Calculations on gaseous MoF2Cl2⁻ (quartet, anion of: dichlorodifluoromolybdenum) with ωB97M-V//ωB97X-D3(BJ) (remark: the doublet is spin-contaminated, so the true gap may differ much) yield an electronic energy of the doublet relative to the quartet of 0.49 eV.
With RPBE//r²SCAN+rVV10, we obtain for the reaction 1/2 S2(g) → S(surface) on initially clean Cu(111) after adsorption of 18.2 S atoms per nm² (0.66 nm² supercell) (remark: r2SCAN+rVV10 missed its lab check; a rebuilt layer, which a real surface needn't reach) an integral reaction energy at this coverage, averaged from zero coverage of -0.94 eV and a mean ΔE_rxn from 13.7 nm⁻² up to this coverage of -0.71 eV.
With transition-state theory on optB88-vdW//r²SCAN+rVV10, we obtain for the reaction O-H* + HfCp2Cl2 → O-Hf(C5H5)2Cl* + HCl (HfCp2Cl2 = dichlorobis(cyclopentadienyl)hafnium) on β-Si₃N₄(0001) surface with OH and NH densities of 6.0 and 6.0 nm⁻², respectively (1.50 nm² supercell, gas pressure 10 Pa) (remark: r2SCAN+rVV10 missed its lab check on sticking probabilities; the saddle may be that of another motion; the slab has a lower form) an Arrhenius parameter E_a for the rate constant from the adsorbed state at 250 °C of 0.72 eV, a log10(k/s⁻¹) from the adsorbed state at 250 °C of 5.9, a log10 of the backward rate constant (s⁻¹) at 250 °C of 9.4 and a log10 of the reaction probability per impingement at T = 250 °C of -4.3.
With r2SCAN meta-GGA, we obtain for an O atom (bonded to 1 In and 3 Zn; 3.09 Å from the defect) at interstitial H (charge -1; as H on metal; nearest metals In at 1.9 Å, In at 1.9 Å, Ga at 3.2 Å, Ga at 3.2 Å and Zn at 3.3 Å) in low-density amorphous InGaZnO₄ (4.75 g/cm³) (remark: such values missed their lab check; a learned potential made the glass; usually not the lowest form at this charge; includes a lasting rearrangement of the glass) a ¹⁷O quadrupolar coupling constant C_Q of 2.87 MHz and an asymmetry η_Q of the quadrupole coupling tensor of 0.39.
With HSE06 hybrid DFT, we obtain for oxygen vacancy in TiN(001)/a-Al₂O₃/TiN(001) stack with oxygen content raised by 5.2 atoms per nm² (interface #1, 3.9 Å from the electrode's outermost atomic layer, in amorphous Al₂O₃, CN = 3 (Al), 8.6×10¹³/cm²) (remark: one site in one model; only its sign was checked against measurements) an electron barrier shift (positive for an increase in effective work function) of -0.58 eV.
With RPBE on r²SCAN+rVV10 geometries, we obtain for one Sb atom adsorbed on free-standing monolayer h-BN with a six-atom (one-ring) hole whose 6 rim atoms are each capped by one H (remark: the same calculation in r2SCAN+rVV10 missed its lab check; a lower state that displaces an atom of the sheet isn't counted) an E_bind at the most favourable binding site, free-atom reference, positive when bound of -0.11 eV and an energy at the most stable site relative to an adatom on the pristine sheet of 0.00 eV.
Calculations on Liᵢ in baddeleyite-type hafnium dioxide with r2SCAN meta-GGA (remark: a lower state may be missing) yield a number of unpaired electrons (q = +1) of 0.0 and a number of unpaired electrons (q = 0) of 1.
Calculations on Al on In's site with added H near the interface of amorphous Al2O3 on bixbyite In2O3(001) (6.6 Å into the bixbyite In2O3 from interface 1) with r2SCAN meta-GGA (remark: one site in one model; one charge is only metastable; its depth differs with its charge; the same calculation in HSE06 missed its lab check) yield a thermodynamic charge transition level ε(+3/+1) above the valence-band maximum of bixbyite In₂O₃ of -0.04 eV.
With r²SCAN+rVV10, we obtain for the reaction Si-H* + AsH3 → Si-AsH2* + H2 on Si₀.₅Ge₀.₅(100)-(2×1):H (1 H per dimer atom) (surface cell area 1.22 nm²) (remark: this method missed its lab check on barriers; one random arrangement of the alloy) an E_TS − E_IS, with the adsorbed state as initial state (IS) of 2.03 eV and a ΔE‡ relative to the separated reactants of 1.81 eV.
Calculations on w-AlN:Sc with Sc at 50% of cation sites ((0001) thin film under -3% biaxial strain, one quasirandom Al₂₄Sc₂₄N₄₈ supercell) with r²SCAN+rVV10 yield a density of 3.485 g cm⁻³, an effective frequency of polar phonons polarized perpendicular to c of 607 1/cm and an effective polar phonon frequency along the c axis of 485 1/cm.
With transition-state theory on HSE06-D3(BJ)//r²SCAN+rVV10 with a ωB97M-V cluster correction, we obtain for the etch step (*O)SiF3 + SF4(g) → *OSF3 + SiF4(g) (SF4 breaking the last Si-O back bond; once the site has reacted with 2 HF) on α-cristobalite SiO₂(101) surface with 4.9 single silanols/nm² (cell area 1.63 nm²) (remark: r2SCAN+rVV10 missed its lab check on barriers) a log10(r/s⁻¹) for barrier crossing per vacant site from the gas at 1 Torr and 25 °C of -12.0, a log10(r/s⁻¹) for barrier crossing per vacant site from the gas at 1 Torr and 250 °C of -7.5, a log10(r/s⁻¹) for barrier crossing per vacant site from the gas at 1 Torr and 600 °C of -4.8, a log10(k/s⁻¹) for barrier crossing from the adsorbed state at 25 °C of -7.9, a log10(k/s⁻¹) for barrier crossing from the adsorbed state at 250 °C of -0.3 and a log10(k/s⁻¹) for barrier crossing from the adsorbed state at 600 °C of 3.8.
Calculations on half-Heusler MgNiSb with r2SCAN meta-GGA (remark: not checked against measurements) yield a percentage Sb p character of the projected density of states at the Fermi level of 42 %.
With r²SCAN ΔSCF, we obtain for a Zn atom (neighbours O at 1.95, 1.99, 2.01 and 2.03 Å; nearest metal In at 3.09 Å) in In-Ga-Zn oxide (amorphous, 4:1:1 metal atomic ratio) (pristine, quenched model 2) (remark: not checked against measurements; a learned potential made the glass) a Zn 2p XPS binding energy shift vs. the mean over Zn atoms in the defect-free film of 0.21 eV.
With r²SCAN+rVV10, we obtain for hydroxylated α-phase Al₂O₃(0001) with 15.3 bridging OH per nm², after replacing 0.7 OH per nm² with Br (1.37 nm² supercell) a change in the vacuum level from the unmodified surface, with potentials aligned deep in the slab of 1.03 eV.
Calculations on dissociative electron capture by CaCl to give Ca + Cl⁻ in the gas phase with CCSD(T)//ωB97X-D3(BJ) (remark: not checked against measurements) yield a thermochemical reaction threshold ΔE(0 K) of 0.57 eV.
With CCSD(T)//ωB97X-D3(BJ), we obtain for gaseous Ru(MeCp) (name: (methylcyclopentadienyl)ruthenium) a vertical ionisation energy (VIE) of 5.51 eV.
With B2GP-PLYP-D3(BJ)//ωB97X-D3(BJ), we obtain for gaseous Ti(OMe)2 (name: dimethoxotitanium) (remark: not checked against measurements; spin-contaminated) an electron affinity at the fixed neutral geometry of 0.32 eV, an adiabatic electron affinity of 0.39 eV and a first VDE of the corresponding monoanion of 0.39 eV.
Calculations on the gas-phase reaction CH3CH2CH2CH3 → CH3CH2CH2 + CH3 with a collision-limit estimate on PBE0-D3(BJ) with Lindemann falloff (remark: not checked against measurements) yield a log10 of the upper limit to the rate constant in s⁻¹ at 300 °C in 100 Pa of N₂ of -13.5.
Calculations on a peroxide O-O bond arising from self-trapping of holes (net charge +2) in amorphous In-Ga-Zn-O with [In]:[Ga]:[Zn] = 5:1:3 (on atoms within a few Å of an O site at the VBM, initial bond lengths O–Zn 1.89 Å and O–In 2.07, 2.24, 2.24 Å) with DD-PBE0 (remark: a learned potential made the glass; not checked against measurements, and a related check on crystals missed; a single hole may be bound too weakly; one site in one model) yield a correlation energy U of -0.54 eV.
With PBEsol ΔSCF on HSE06 geometries, we obtain for a Si atom (bonded to 3 O at 1.62 to 1.65 Å and 1 Si at 2.46 Å; 1.3 Å from the defect's centre; 3.6 Å into the amorphous SiO2 from the interface) at an O vacancy (charge 0; 4.6 Å into the amorphous SiO2 from the interface) in a stack of orthorhombic Hf₀.₅Zr₀.₅O₂(100) film on an amorphous SiO₂ substrate (remark: atoms' shifts narrowly missed their lab check; one small model of the interface; the alloy is an ordered stand-in; the frozen core made Si's shifts 12% too large in test molecules) a Si 2p BE shift (reference: mean peak position inside the amorphous SiO₂, defect absent) of -0.36 eV, a Si 2p binding energy shift due to initial-state effects, relative to the line averaged over the interior of the amorphous SiO₂ before the defect is introduced of 0.16 eV and a core-hole screening part of the silicon 2p XPS peak shift from the mean position inside the defect-free amorphous SiO₂ layer of -0.52 eV.
Calculations on an O atom (bonded to 2 Ga and 1 Zn at 1.83 to 2.17 Å) in In-Ga-Zn oxide (amorphous, 1:3:2 metal atomic ratio) (pristine, quenched model 2) with LAK on r²SCAN geometries (remark: such values missed their lab check; a learned potential made the glass) yield a ¹⁷O quadrupolar coupling constant C_Q of 4.03 MHz.
With RPBE ΔSCF on r²SCAN+rVV10 geometries, we obtain for a surface Mo atom (bonded to 10 Mo, and to N of the adsorbate; 0.1 Å above the adsorbate-free surface's top heavy atom; one of 3 alike) beside the adsorbed product of the step NH2* → NH* + H* (earlier: NH2 is adsorbed alone) on pristine molybdenum (110) substrate (0.89 nm⁻² coverage) (remark: the product may have lower forms) a Mo 3d5/2 core-level binding energy relative to E_F (calibrated against one experimental peak) of 227.88 eV and a Mo 3d5/2 binding energy shift relative to the substrate peak of -0.02 eV.
With RPBE, we obtain for zirconium mononitride (Fm-3m, No. 225) (under uniaxial tension along [100], all other stress components relaxed) a true axial stress σ_t under 1% tensile strain of 4.20 GPa, a true axial stress σ_t under 2.5% tensile strain of 9.72 GPa, a true axial stress σ_t under 5% tensile strain of 17.1 GPa and a true axial stress σ_t under 7.5% tensile strain of 22.2 GPa.
With r2SCAN meta-GGA, we obtain for P segregant at the N-terminated Ir(111)/TiN(111) coincidence interface (solute replacing the most open Ir atom, one per 1.02 nm², 16:13 surface-cell coincidence, 13.9° rotation, strain on TiN 0.8% and 0.8%) (remark: not checked against measurements; an idealized interface, with no sites tried inside the TiN; the solute relaxes over 1 Å off that site) an E_seg relative to a substitutional site in bulk Ir (negative if bound) of -2.33 eV.
With r²SCAN+rVV10, we obtain for a pair of adjacent S vacancies in the same plane of a freestanding puckered SnS monolayer (remark: the same atoms are lower as another defect; one charge is never the lowest in HSE06 (negative U); such values missed their lab check) a (+1/0) level relative to the valence band maximum of 0.51 eV, a (+1/0) level's depth below the conduction band minimum of 1.35 eV and a vacuum-referenced (+1/0) charge transition level of -4.44 eV.
With r²SCAN molecular dynamics, we obtain for one impact of a neutral 35 eV Ar atom on Si(100)-(2×1), with one F on each dimer atom (incident along the normal, on a line that passes 1.31 Å from Si 2.5 Å below the top and 0.63 Å from Si 3.9 Å below the top, slab at 0 K, depths below the host's highest atom, negative above it) (remark: one trajectory, not a mean) an instantaneous projectile kinetic energy (t = 31.4 fs) of 32.29 eV, an instantaneous projectile kinetic energy (t = 36.7 fs) of 29.52 eV, an instantaneous projectile kinetic energy (t = 59.6 fs) of 6.92 eV, an instantaneous projectile kinetic energy (t = 69.5 fs) of 2.16 eV, an instantaneous projectile kinetic energy (t = 237.8 fs) of 0.98 eV and an instantaneous projectile kinetic energy (t = 360.8 fs) of 0.18 eV.
With ωB97X-D3(BJ), we obtain for the gas-phase ligand exchange SiH2Cl2 + Zn(C2H5)2 → SiHCl2CH2CH3 + ZnH(C2H5) a ΔS_r(T = 298 K, P = 1 bar) of -8.5 J/(mol K) and a ZPE contribution to the enthalpy of reaction of -1.2 kJ/mol.
Calculations on Y on Mo's site beside a vacancy of S in free-standing monolayer 2H-MoS2 with r²SCAN+rVV10 (remark: not checked against measurements) yield a formation energy when neutral (from hcp Y, bcc Mo and α-S) of 3.15 eV.
With ωB97M-V, we obtain for the gas-phase reaction Si(OtBu)4 + H2S → Si(OtBu)3(SH) + tBuOH (remark: not checked against measurements; the barrier from the reactants' complex may be much higher) a single-step enthalpy of the transition state relative to separated reactants at 298 K of 166.6 kJ/mol, a Gibbs free energy of activation at 298 K and 1 bar (one step, relative to separated reactants) of 216 kJ/mol, a Gibbs free energy of activation at 500 K and 1 bar (one step, relative to separated reactants) of 249 kJ/mol, a Gibbs free energy of activation at 700 K and 1 bar (one step, relative to separated reactants) of 280 kJ/mol and an entropic term ΔS‡ of the one-step barrier at 298 K and 1 bar, measured from separated reactants of -166 J/(mol K).
Calculations on Sr-substituted polar orthorhombic Hf₀.₅Zr₀.₅O₂ with Sr on 6.25% of cation sites and 3.12% of the O sites vacant to compensate it (coherently strained (111) film, -2% biaxial, disorder represented by one Hf₁₅Zr₁₅Sr₂O₆₂ quasirandom cell, single ferroelectric domain, 1-axis long, 3-axis parallel to the fluorite-referenced polarization) with r2SCAN meta-GGA (remark: not checked against measurements) yield a piezoelectric stress constant e33 of -1.33 C/m², a piezoelectric stress constant e31 of -0.57 C/m², a piezoelectric stress constant e32 of -1.80 C/m², a piezoelectric stress constant e15 of -0.04 C/m² and a piezoelectric stress constant e24 of 0.65 C/m².
With ωB97X-D3(BJ), we obtain for gaseous SnCl3(StBu)⁻ (doublet, anion of: (tert-butanethiolato)trichlorotin) a largest Cl–Sn–S bond angle of 106 °.
Calculations on polar orthorhombic (Pca21) ZrO2 with Y on 6.25% of the cation sites, Ga on 6.25% of the cation sites and compensating vacancies on 3.12% of the O sites (stress-free, one quasi-random Zr28Y2Ga2O62 cell, single domain, axis 1 the long one and 3 along the polarization as counted from fluorite) with r²SCAN+rVV10 yield a clamped-ion C33 of 426 GPa.